Formula  Symmetry  Case  Theory  Remark  Result
Sn at the Σ11 (113)[1-10] symmetric tilt grain boundary in bcc Mo  -  most stable site, one solute atom per 0.99 nm²  r2SCAN  -  shortest Sn-Mo distance from the solute 2.80 Å; Bader charge of the Sn solute -0.06 e; Voronoi volume of the Sn solute 20.7 Å³
gaseous NiH(dmamp)⁺  -  cation of: (1-dimethylamino-2-methyl-2-propoxo)hydridonickel  ωB97M-V//ωB97X-D3(BJ)  -  ground-state spin multiplicity 2
amorphous In-Ga-Zn oxide (In:Ga:Zn = 1:1:4)  -  O atom (bonded to 2 In and 2 Zn; 3.54 Å from the defect) at an O vacancy (charge 0; the missing O was bonded to 1 In and 3 Zn; nearest metals Zn at 1.5 Å, Zn at 1.6 Å, Zn at 1.6 Å, In at 2.4 Å and Zn at 3.6 Å)  LAK on r²SCAN geometries  such values missed their lab check; a learned potential made the glass; the sign means little, as η is near 1  quadrupole coupling C_Q of ¹⁷O -2.64 MHz
amorphous Si$_{3}$N$_{4}$ with NH$_{2}$ and NH surface densities of 4.3 and 4.3 nm⁻²  -  etch step (*N)3Si(NH2) + HF(g) → (*N)2SiF(NH2) + *NH (HF breaking the Si-N back bond), Si site, reactant r(Si-N) = 1.73, 1.73, 1.79, 1.79 Å, rupture of the 1.79 Å bond, A$_{cell}$ = 1.16 nm²  RPBE//r²SCAN+rVV10  r2SCAN+rVV10 missed its lab check on barriers; a higher saddle may lie on the way; its edge-sharing tetrahedra may be unusually reactive; one patch of a glass that a learned potential made; one site of one small amorphous model; the product has a lower form; the surface is metastable, as it has a lower form  reverse barrier 1.77 eV
distorted form of the adsorbate-free c-TaN(100) surface  -  C atom (in C3H9Si; bonded to 3 H and Si; one of 3 alike) of reacted SiMe3(OMe) (split into C3H9Si (on N) and CH3O (on Ta)), areal coverage of 0.65 per square nanometer  RPBE ΔSCF on r²SCAN+rVV10 geometries  its lab check passed, but had no case like this; the thin slab distorts; the surface is metastable, as it has a lower form; the slab is probably too thin, so it may be 0.4 eV off; other products may be lower  core-level C 1s binding energy (from the Fermi level, calibrated to one measured line) 285.06 eV
hydroxylated monoclinic HfO2(001), with 7.6 bridging OH per nm²  -  surface Hf atom (bonded to 6 O, and to Cl of the adsorbate; 1.1 Å below the adsorbate-free surface's top heavy atom) beside the adsorbed product of the step O-H* + Si2Cl6 → O-Si(SiCl3)Cl2* + HCl (SiCl3 = trichlorosilyl), coverage 0.95 per nm²  r²SCAN ΔSCF on r²SCAN+rVV10 geometries  its lab check passed, but had no case like this; the product may have lower forms; less sure for a transition metal in a compound  core-level Hf 4f7/2 binding-energy shift (relative to the substrate's own line) -0.11 eV; initial-state part of the Hf 4f7/2 shift (relative to the substrate's own line) -0.23 eV; final-state (screening) part of the Hf 4f7/2 shift (relative to the substrate's own line) 0.12 eV
a free-standing (-111) film of 6 cation layers cut from monoclinic (P21/c) Hf0.5Zr0.5O2  -  Hf and Zr in alternate planes, 2×1 cell, bare, doped with 2 Y for Hf and 1 O vacancy per 88 Å² cell, dopants in the second cation layer  PBEsol on r²SCAN+rVV10 geometries  the same calculation in r2SCAN+rVV10 missed its lab check; includes a move of the O vacancy to the surface  segregation energy from the film's middle (negative if favorable) -0.272 eV per Y
4H-carborundum  No. 186  substitutional mercury impurity at the silicon site (HgSi), 4H polytype, charge 0, spin 1, on the hexagonal site of Si, about Cs symmetry, nucleus: Si with 4 C at 1.85 to 1.89 Å, 1.85 Å from the atom with the most spin, mean of 4 alike  DD-PBE0 on HSE06 geometries  -  net spin on the atom (in its Voronoi cell) 0.006 electrons
LiF  Fm-3m  in tension along [110], other stresses relaxed  r2SCAN  -  true tensile stress (at 1% tensile strain) 1.47 GPa; true tensile stress (at 2.5% tensile strain) 3.46 GPa; true tensile stress (at 5% tensile strain) 6.22 GPa; true tensile stress (at 7.5% tensile strain) 8.53 GPa; true tensile stress (at 10% tensile strain) 10.3 GPa; true tensile stress (at 12.5% tensile strain) 11.8 GPa
amorphous InZnO_x (In/Zn = 1/3)  -  O atom (bonded to 3 In and 1 Zn; 3.83 Å from the defect) at interstitial H (charge +1; as a hydroxyl; nearest metals Zn at 2.3 Å, Zn at 2.4 Å, In at 2.6 Å, In at 2.8 Å and In at 2.9 Å)  r2SCAN  not checked against measurements; a learned potential made the glass; without the cell's charged background, about 0.2 eV higher per unit of positive charge; with the core hole its sign may differ  initial-state O 1s binding-energy shift (relative to its element's mean in the defect-free film) 0.19 eV; initial-state O 1s binding-energy shift (relative to the same atom without the defect) 0.11 eV
the gas-phase protolysis Cu(P(CH3)3)Cp + CH3OH → Cu(P(CH3)3)(CH3O) + CpH  -  -  PBE0-D3(BJ)//ωB97X-D3(BJ)  the same calculation in ωB97M-V missed its lab check on transition metals' reaction enthalpies  reaction enthalpy at 298 K 80.8 kJ/mol
HfZrO4  Pc  Si on Hf's site next to Ta on Hf's site, an ordered alloy, in its lowest form at each charge  HSE06  its two charges lie on unlike sites or axes; not checked against measurements  transition level above valence band (+1/-1) 4.82 eV; pressure coefficient of the transition level's height above the valence band (+1/-1) 14 meV/GPa; pressure coefficient of the transition level's depth below the conduction band (+1/-1) -3 meV/GPa
molybdenum monophosphide (MoP)  No. 187  WC-type, (0001)[1$\bar{1}$00] shear, other stress components relaxed  RPBE  the same calculation in r2SCAN missed its lab check  ideal shear strength (first peak of the true stress) 19.8 GPa
In dangling bond (backed by two As and two O) with added F near the interface of Al2O3 on In-terminated InAs(001)  -  d = 1.0 Å into InAs, measured from interface 1 (Al$_{2}$O$_{3}$ on the upper, cation-terminated (001) face of InAs)  HSE06  one site in one model; the site was built around H, so may be tight; a lower structure may be missing; the passivant also bonds to other atoms; not checked against measurements  binding energy (positive if bound) relative to a free F atom (Fermi level at the VBM of InAs) 3.11 eV; binding energy (positive if bound) relative to a free F atom (Fermi level at mid-gap of InAs) 3.24 eV; binding energy (positive if bound) relative to a free F atom (Fermi level at the CBM of InAs) 3.36 eV
monolayer WS$_{2}$ capped with amorphous HfO$_{2}$  -  S atom (bonded to 3 W at 2.37 to 2.38 Å; 3.2 Å from the defect's centre; 1.4 Å into the monolayer WS2 from the other interface) at an S vacancy (charge -1; spin moment 1 μB; 1.5 Å into the monolayer WS2 from the interface) in a stack  PBEsol ΔSCF on HSE06+D3(BJ) geometries  atoms' shifts narrowly missed their lab check; one small model of the interface; the mean of any spin-split line  core-level S 2p binding-energy shift (relative to the same atom without the defect) -0.50 eV
a-InGaZnO (In:Ga:Zn = 2:1:1)  -  O atom (bonded to 3 In and 1 Zn at 2.11 to 2.20 Å), melt-quench model no. 8, without defects  r2SCAN  such values missed their lab check; a learned potential made the glass  quadrupole coupling C_Q of ¹⁷O -0.96 MHz; field-gradient asymmetry η 0.80